Within transition-state theory on optB88-vdW//r2SCAN+rVV10, the reaction Mo(cht)(CO)3 → Mo(cht)(CO)2* + CO (Mo(cht)(CO)3 = tricarbonyl(cycloheptatriene)molybdenum) at a full inhibitor layer of butylphosphonic acid (bound by BuPO3H2 + OH* → PC4H10O3* + H2O; 3.4 per nm²), less one molecule per cell, on a-SiO2 slab with 4.1 surface OH per nm² (1.45 nm² slab cell, gas phase at 10 Pa) (remark: not checked against measurements; a spectator ligand has slipped on or left its metal; from a constrained structure, not a true saddle; one patch of a glass that a learned potential made; the slab has a lower form; with estimated vibrations) is found to have a log10(r_net / s⁻¹) per site at 150 °C, competing reactions neglected of -15.5, a log10(r_net / s⁻¹) per site at 250 °C, competing reactions neglected of -12.8 and a log10(r_net / s⁻¹) per site at 350 °C, competing reactions neglected of -10.9.